Simulation summary

Formula  Space group  System  Theory  Result  measured
BaSrHfZrO6  P42/mmc  -  PBEsol  density 6.890 g/cm³; mean distance to the nearest neighbour 2.241 Å; lattice constant a 5.861 Å; lattice constant c 8.288 Å  -
MgTe  Fm-3m  +1.5% biaxial strain in the (001) plane, other dimensions held  PBE  calculated band gap 0.37 eV  unstrained MgTe (phase not stated): band gap 3.5 eV (approximate)